Computed values

We ran r2SCAN+SOC on holes in NaAsS2 (P21/c) and found that its maximum PF/τ at 300 K is 10 ×10¹⁰ W/(m K² s), its maximum PF/τ at 600 K is 19 ×10¹⁰ W/(m K² s) and its maximum PF/τ at 900 K is 22 ×10¹⁰ W/(m K² s).
When electron carriers in MoSeS (P3̄m1) is calculated with r2SCAN+SOC (remark: The undoped crystal's own electrons and holes change the coefficient by 10 μV/K or more up to 10¹⁹ per cm³ at 900 K, and the second set's often at heavier doping and lower temperature too. Those values hang on the gap, and on giving electrons and holes the same relaxation time. r2SCAN usually makes a gap too narrow. HSE06 gives these bands a gap of 1.26 eV), the peak thermoelectric power factor per relaxation time at 300 K for a thermopower magnitude of 100 μV/K or more is 24 ×10¹⁰ W/(m K² s).
When KMgAs (P4/nmm) (at 600 K) is calculated with r2SCAN+rVV10, the cubic-to-harmonic force ratio in percent at classical thermal displacements is 26, the four-phonon scattering as a percentage of all scattering of heat-carrying phonons is 18 and the 100 × κC/(κP + κC) is 5.
We ran HSE06+SOC on hole carriers in Sc₂(SO₄)₃ (R3̄c) and found that its Seebeck coefficient at 300 K and a carrier concentration of 1e+18 cm⁻³ is 618 μV K⁻¹, its Seebeck coefficient at 300 K and a carrier concentration of 1e+19 cm⁻³ is 421 μV K⁻¹, its Seebeck coefficient at 300 K and a carrier concentration of 1e+20 cm⁻³ is 231 μV K⁻¹ and its Seebeck coefficient at 300 K and a carrier concentration of 1e+21 cm⁻³ is 87 μV K⁻¹.
When ReGaSi (P4/nmm) (at 600 K) is calculated with r2SCAN, the κL is 7.1 W/mK, the κL (isotopically pure) is 7.2 W/mK, the lattice thermal conductivity at a grain size of 100 nm is 5.5 W/mK, the lattice thermal diffusivity is 2.4 mm²/s, the isochoric heat capacity Cv is 2.95 MJ/(m³ K) and the mode-heat-capacity-weighted average anharmonic linewidth as a percentage of frequency is 1.5.
We ran HSE06+SOC on electron carriers in CaIr₂B₂ (calcium iridium boride) (Fddd) and found that its Seebeck coefficient at 600 K and a carrier concentration of 1e+18 cm⁻³ is 13 μV K⁻¹, its Seebeck coefficient at 600 K and a carrier concentration of 1e+19 cm⁻³ is 13 μV K⁻¹, its Seebeck coefficient at 600 K and a carrier concentration of 1e+20 cm⁻³ is 12 μV K⁻¹ and its Seebeck coefficient at 600 K and a carrier concentration of 1e+21 cm⁻³ is 2 μV K⁻¹.
We ran HSE06+SOC on hole carriers in La₃Au₃Sb₄ (lanthanum gold antimonide) (I4̄3d) and found that its Seebeck coefficient at 900 K and a carrier concentration of 1e+18 cm⁻³ is -125 μV K⁻¹, its Seebeck coefficient at 900 K and a carrier concentration of 1e+19 cm⁻³ is 451 μV K⁻¹, its Seebeck coefficient at 900 K and a carrier concentration of 1e+20 cm⁻³ is 319 μV K⁻¹ and its Seebeck coefficient at 900 K and a carrier concentration of 1e+21 cm⁻³ is 134 μV K⁻¹.
When hole carriers in ordered Sc₀.₁₂₅Al₀.₈₇₅N (Cm) is calculated with r2SCAN+SOC, the Seebeck coefficient at 300 K and a carrier concentration of 1e+18 cm⁻³ is 734 μV K⁻¹, the Seebeck coefficient at 300 K and a carrier concentration of 1e+19 cm⁻³ is 536 μV K⁻¹, the Seebeck coefficient at 300 K and a carrier concentration of 1e+20 cm⁻³ is 340 μV K⁻¹ and the Seebeck coefficient at 300 K and a carrier concentration of 1e+21 cm⁻³ is 153 μV K⁻¹.
When beta-TiBr3 (P63/mcm) is calculated with r2SCAN+U+rVV10, the cV(298 K) is 0.331 J/(g K).
When BaZn₂As₂ (barium zinc arsenide) (Fddd) is calculated with r2SCAN+rVV10, the lattice vibrational free energy at 50 K is 23 meV atom⁻¹, the lattice vibrational free energy at 100 K is 17 meV atom⁻¹, the lattice vibrational free energy at 200 K is -8 meV atom⁻¹, the lattice vibrational free energy at 298 K is -44 meV atom⁻¹, the lattice vibrational free energy at 600 K is -199 meV atom⁻¹ and the lattice vibrational free energy at 1000 K is -465 meV atom⁻¹.
When Y₂Ti₂O₇ (yttrium titanium oxide) (C2/m) is calculated with r2SCAN, the highest phonon frequency ω_max is 932 cm-1, the maximum ωLO(Γ) is 931 cm-1, the first moment of the normalized phonon density of states is 364 cm-1, the equivalent Debye temperature for the first phonon frequency moment is 698 K, the width of the widest forbidden frequency range between phonon bands is 43 cm-1 and the zero-point energy correction is 67.7 meV atom⁻¹.
We ran HSE06+SOC on hole carriers in ordered CdGeAs₀.₅P₁.₅ (C2) and found that its Seebeck coefficient at 900 K and a carrier concentration of 1e+18 cm⁻³ is 634 μV K⁻¹, its Seebeck coefficient at 900 K and a carrier concentration of 1e+19 cm⁻³ is 439 μV K⁻¹, its Seebeck coefficient at 900 K and a carrier concentration of 1e+20 cm⁻³ is 259 μV K⁻¹ and its Seebeck coefficient at 900 K and a carrier concentration of 1e+21 cm⁻³ is 121 μV K⁻¹.